At the LC-ωPBE-D3(BJ)/SMD//B3LYP-D4 level, the aqueous reaction HOCl + Si(GeH3)4 → HCl + Si(GeH3)3(OGeH3) (undissociated molecules at 1 mol/L in pure water, no explicit solvent) (remark: checked against only a few measurements) shows a ΔG at 25 °C of -311.3 kJ/mol. According to r2SCAN-D4/SMD//B3LYP-D4, CH3C(O)OOH + Si(OH)3(PH2) → CH3COOH + Si(OH)3(OPH2) (in water) (solutes in molecular (undissociated) form, 1 M in pure water, implicit solvation only) (remark: checked against only a few measurements) has a ΔG at 25 °C of -385.4 kJ/mol. According to r2SCAN-D4/SMD//B3LYP-D4, the reaction between H2O2 and Sc(OH)2(NHScF(OH)(H2O))(H2O) in water yielding ScF(OH)(OOH)(H2O) and Sc(OH)2(NH2)(H2O) (solutes in molecular (undissociated) form, 1 M in pure water, implicit solvation only) (remark: checked against only a few measurements) has a ΔG at 25 °C of -68.7 kJ/mol. According to ωB97M-V/C-PCM//B3LYP-D4, SiF3(SiH(SiH3)2) + H2O → SiF3(OH) + SiH2(SiH3)2 (in water) (solutes in molecular (undissociated) form, 1 M in pure water, implicit solvation only) (remark: checked against only a few measurements) has a ΔG at 25 °C of -116.3 kJ/mol. At the r2SCAN-D4/SMD//B3LYP-D4 level, H2O + Ge(GeH3)2(OGeH3)2 → GeH4 + Ge(OH)(GeH3)(OGeH3)2 (in water) (solutes in molecular (undissociated) form, 1 M in pure water, implicit solvation only) (remark: checked against only a few measurements) shows a ΔG at 25 °C of -25.4 kJ/mol. At the r2SCAN-D4/SMD//B3LYP-D4 level, Br2 + Zn(OH)(SH)(H2O)2 → SHBr + ZnBr(OH)(H2O)2 (in water) (solutes in molecular (undissociated) form, 1 M in pure water, implicit solvation only) (remark: checked against only a few measurements) shows a ΔG at 25 °C of -97.4 kJ/mol. According to LC-ωPBE-D3(BJ)/SMD//B3LYP-D4, the reaction H2O2 + Zr(OH)3(OZrF2(OH)) → ZrF2(OH)(OOH) + Zr(OH)4 in aqueous solution (solutes in molecular (undissociated) form, 1 M in pure water, implicit solvation only) (remark: checked against only a few measurements) has a ΔG at 25 °C of 6.3 kJ/mol. At the ωB97M-V/SMD//B3LYP-D4 level, the aqueous reaction H2O + Si(OH)3(OSi(OSiH3)3) → Si(OH)4 + Si(OH)(OSiH3)3 (undissociated molecules at 1 mol/L in pure water, no explicit solvent) (remark: checked against only a few measurements) shows a ΔG at 25 °C of 4.6 kJ/mol and an electronic reaction energy of 29.7 kJ/mol.